Computed values

Task: estimate the PBE+U result for Fe2MnO3 (No. 65).
Answer: ΔE_f -1.63 eV atom⁻¹

Q: What does PET-OMat-S (machine-learned potential) give for ZnCd3Te2Se2 (No. 35)?
A: The V/N is 31.3 Å^3/atom.

Task: estimate the PBEsol result for BaPbZrNbO6 (P4/nmm).
Answer: calculated band-gap energy 0.00 eV

Q: What does HSE06@PBE give for NbBiPb2O6 (No. 25)?
A: The calculated band-gap energy is 2.32 eV.

Q: What does HSE06@PBE give for HfAl2SrO6 (No. 155)?
A: The calculated direct gap E_g,dir is 5.506 eV.

Q: What does PBEsol give for rock-salt lithium hydride (-3% biaxial strain in the (111) plane)?
A: The static k value is 13.0.
In the lab, unstrained LiH (Fm-3m) shows a static permittivity of 12.9 (298 K, lithium-7 isotope).

Task: estimate the SevenNet-0 (machine-learned potential) result for Ti2CaBaO6 (No. 225).
Answer: ΔE_f -3.11 eV atom⁻¹

Task: estimate the PBE result for wolframite nickel tungsten oxide (spins alternating (001) planes).
Answer: magnetization M 0.00 μB per atom

Task: estimate the PBEsol result for Zr2HfSr3O9 (No. 65).
Answer: ΔE_f -3.35 eV atom⁻¹

Q: What does r2SCAN give for zinc monoxide (No. 225) (on the lattice of NiO)?
A: The calculated direct gap E_g,dir is 3.519 eV.
Experiment gives unstrained ZnO (P63mc) a band gap of 3.2 eV (bulk).

Q: What does PBE give for ordered Cd0.2Zn0.8Te (No. 119)?
A: The electron effective mass m* is 0.07 m_0.

Task: estimate the PET-OMat-S (machine-learned potential) result for Ge2SSe3 (C2).
Answer: V/N 28.9 Å^3/atom